DFT results

r2SCAN+rVV10 predicts that the band of the symmetric C-H stretch of CH2 bonded to C and N (the lower in wavenumber of 2 such; one mode per cell) at the reacting site before the step (O)2Hf(NEtMe)2* + H2O → (O)2Hf(NEtMe)(OH)* + HNEtMe (earlier: Hf(NEtMe)4 binds at O-H and loses NEtMe as HNEtMe, then the grafted group loses NEtMe as HNEtMe to another O-H) on amorphous SiO2 surface with 4.1 OH groups per nm² (1.5 nm² surface cell) (remark: not checked against measurements; one small patch, and a learned potential made the glass) has an infrared intensity per cell for polarization perpendicular to the surface of 42 km/mol.
r2SCAN meta-GGA gives Al diffusion along the symmetrical [1-10] tilt boundary (Σ = 3, (111) boundary plane) in face-centred cubic Ir (remark: this method missed its lab check) a ΔE_sub of Al relative to the most stable Al state there of 0.00 eV and an energy difference between the substitutional Al–vacancy pair on Ir sites and the most stable state of Al there of 1.20 eV.
r2SCAN+rVV10 on rescaled r2SCAN geometries predicts that the V_B–Cl complex in tantalum diboride (TaB2) (No. 191) (Cl coordination: 1 B, incl. E_f(V_B) vs. elemental B, Cl source: Cl2 gas) (remark: not checked against measurements; the real crystal is probably full of vacancies, unlike this ideal one) has a solution energy E_sol excluding zero-point energy of 8.01 eV and an E_sol incl. r2SCAN ZPE of 8.05 eV.
HSE06 on r2SCAN geometries gives an O atom (bonded to 3 In and 1 Zn; 3.75 Å from the defect) at two interstitial H from a split H2 (charge 0; as one H on metal and a hydroxyl; the metals nearest to either H are In at 1.8 Å, In at 2.6 Å, In at 2.6 Å, In at 2.6 Å and In at 2.7 Å) in a-InGaZnO (In:Ga:Zn = 4:1:1) (remark: such values missed their lab check; a learned potential made the glass) a ¹⁷O NMR quadrupolar coupling parameter C_Q of 1.93 MHz.
ωB97M-V/SMD//B3LYP-D4 gives Ge-F cleavage by HF2⁻(aq) in Ge(OH)3-F (extra explicit waters: 3, etchant: 1 M, mechanism: associative) (remark: this method missed its lab check) a gas-phase electronic energy component of the Gibbs free energy of activation at 25 °C of 72.5 kJ mol⁻¹, a solvation part of ΔG_act (continuum model, T = 25 °C) of -37.2 kJ mol⁻¹, a ΔZPE term of the free-energy barrier ΔG‡ at 25 °C of -9.0 kJ mol⁻¹, a thermal enthalpy correction to ΔG‡ (excluding ZPE) at 25 °C of 0.4 kJ mol⁻¹ and a −TΔS‡ at 25 °C of -2.0 kJ mol⁻¹.
r2SCAN-D4//ωB97X-D3(BJ) predicts that the gas-phase proton-transfer reaction TaBr2I3 + HI → TaBrI4 + HBr (remark: the same calculation in ωB97M-V missed its lab check on transition metals' reaction enthalpies) has an enthalpy of reaction at 298 K of 16.5 kJ mol⁻¹.
HSE06 hybrid DFT predicts that Ru_Ba in rhombohedral barium titanate has a d_NN(Ru–O) at q = +4 of 1.59 Å, an off-centre displacement of the Ru atom at charge +4 of 1.09 Å, a d_NN(Ru–O) at q = +2 of 1.88 Å, an off-centre displacement of the Ru atom at charge +2 of 1.01 Å, a d_NN(Ru–O) at q = +1 of 1.88 Å and an off-centre displacement of the Ru atom at charge +1 of 1.00 Å.
r2SCAN on r2SCAN+rVV10 geometries predicts that a C atom (bonded to 3 H and O; one of 3 alike) of intact adsorbed Si(nPr)(OMe)3 on Ru(0001) with a quarter monolayer of atomic oxygen adsorbed at hcp hollows in a (2×2) arrangement (adsorption density 0.57 nm⁻²) has an atoms-in-molecules (AIM) charge on C in the ground state of 0.39 e, a C Bader charge (core-hole state, incl. hole charge) of -0.66 e, an adsorbate Bader electron gain in the core-hole state (overstates charge transfer) of 0.33 and an initial-state C 1s CLS range over like atoms (max − min) of 0.41 eV.
HISS predicts that interstitial C atom in the vicinity of the a-HfO2/a-InGaZn4O7 interface (in a-InGaZn4O7, 1.7 Å from interface 2, nearest neighbours 3 O (q = +4) and 2 O + 1 Zn (q = +2)) (remark: one site in one model; one charge is only metastable; the glass itself may hold the carrier; not converged with the cell's size; the same calculation in HSE06 missed its lab check) has an E(+4/+2) − E_V, with E_V of amorphous InGaZn4O7 of 4.07 eV.
r2SCAN with semicore states gives an O atom (bonded to 3 In at 2.05 to 2.07 Å) in non-crystalline In-Zn oxide of metal composition In:Zn = 5:1 (defect-free, melt-quenched sample 6) (remark: such values missed their lab check; a learned potential made the glass) a ¹⁷O NMR quadrupolar coupling parameter C_Q of 5.10 MHz.
DFT (PBEsol) gives ZrO2 in the polar orthorhombic phase (space group Pca2_1, No. 29) with uncompensated V_O on 3.12% of O sites (Zr32O62 supercell of a (111) film at -2% biaxial strain, uniform switching path through Pbcm with oxygen crossing the cation planes) (remark: the same calculation in r2SCAN+rVV10 missed its lab check; real films switch at far lower fields) a homogeneous-switching coercive field from the path's steepest slope, forward of 11.5 MV/cm and a theoretical intrinsic coercivity from the steepest slope of the polarization-reversal path, backward of 11.8 MV/cm.
HSE06 on r2SCAN geometries predicts that an O atom (bonded to 1 Ga and 3 Zn; 2.94 Å from the defect) at an O vacancy (charge +2; the missing O was bonded to 1 Ga and 3 Zn; nearest metals Zn at 2.2 Å, Zn at 2.4 Å, Zn at 2.8 Å, Ga at 2.9 Å and Ga at 3.1 Å) in non-crystalline Ga-Zn oxide of metal composition Ga:Zn = 1:5 (remark: such values missed their lab check; a learned potential made the glass; includes a lasting rearrangement of the glass) has a ¹⁷O NMR quadrupolar coupling parameter C_Q of 2.15 MHz.